Simulation summary

crystal & space group & system & theory & remark & formation energy relative to the most stable Sn site in the extreme Co-rich limit, where a native defect has zero formation energy [eV] & formation energy relative to the most stable Sn site in the extreme Si-rich limit, where a native defect has zero formation energy [eV] & defect formation energy relative to the lowest-energy Sn site, with chemical potentials halfway between their extremes [eV] \\
\hline
CoSi₂ & Fm-3m, cubic & Sn interstitial & DFT-r2SCAN & not checked against measurements; may not be converged with the cell's size & 4.06 & 3.59 & 3.82 \\